With GGA-PBEsol, we obtain for BeHg4Se5 (I-4) (-1% biaxial strain in the (001) plane) (remark: without LO-TO splitting) a top optical phonon of 454 cm-1.
Calculations on Ti2HgZnO6 (R3) (+1.2% uniaxial strain along [0001]) with r2SCAN+D3(BJ) yield a theoretical smallest direct gap of 2.912 eV.
With DFT-LDA, we obtain for PbSnSe2 (P4/mmm) (+1.6% biaxial strain in the (001) plane) a volume of 27.3 Å³/atom.
With r²SCAN, we obtain for IrSbP (P2_1/c) a mean electron mass of 1.41 m_e.
With PBEsol+D3(BJ), we obtain for Zn2CdS3 (P3m1) (at 1.5 GPa) a lowest optical phonon at the zone centre (negative if imaginary) of 37.44 cm⁻¹.
Experimentally, SiP (Cmc21) has a formation enthalpy of -61.9 kJ/mol (298 K). With DFT-LDA, we obtain for silicon monophosphide (P6_3mc) (remark: doubtful: it includes the strain energy of another functional's geometry) an energy of formation of -0.01 eV/atom.
Calculations on PtTeBr2 (P2_1/m) with SCAN+rVV10 yield a hole mass (harmonic mean over directions) of 1.794 m_e.
With GGA-PBEsol, we obtain for GaTa2Ge (R3m) a density of states within about 0.2 eV of the Fermi level of 0.586 states/eV per atom and a mean Fermi velocity of 5.142 10⁵ m/s.
With PET-OMAD-S (machine-learned potential), we obtain for Pd5YSi (P4/mmm) (remark: without LO-TO splitting) a top optical phonon of 338 cm-1.
Calculations on Mo3CuAl4 (P4/mmm) with MS-B86bl yield a density of states within about 0.2 eV of the Fermi level of 0.567 states/eV per atom.
Calculations on VSc3O4Br4 (Fmm2) (at 3 GPa) with HSE06+D3(BJ) yield a theoretical band gap of 3.07 eV.
Calculations on RuRh2Pt (I-4m2) (+0.5% uniaxial strain along [001]) with HSE yield a theoretical band gap of 0.00 eV.
With r2SCAN+rVV10, we obtain for Mn2MoO6 (P-31m) a theoretical band gap of 0.00 eV.
With MACE-MPA-0 (machine-learned potential), we obtain for BeHg4S4Se (R3m) a lowest optical phonon at the zone centre (negative if imaginary) of 17.06 cm⁻¹.
When WB (I41/amd) is measured, the band gap is 0 eV (a metal, no gap). Calculations on alpha-tungsten monoboride with HSE yield a theoretical band gap of 0.00 eV.
Calculations on Ga2Al2GeSb2Te (C2) with MACE-MPA-0 (machine-learned potential) yield a volume of 28.6 Å³/atom.